optB88-vdW//rev-vdW-DF2 predicts that Al(CH3)* → Al* + CH3* on Rh(100) (remark: this method puts whole depositions too far uphill) has a ΔE of reaction with adsorbates at infinite separation of 0.31 eV.